Computed values

Calculations on Nb16Ca12Ba3KO48 in Fm-3 (wavelength: 633, thickness: 10) with DFT (r2SCAN) yield an a* value of 70, a b* of 27, a C* of 75, a flat-surface solar absorptance of 40 %, a visible light transmission (VLT) at 10 nm film thickness of 98 % and a hyperbolic window width ΔE of 0.00 eV.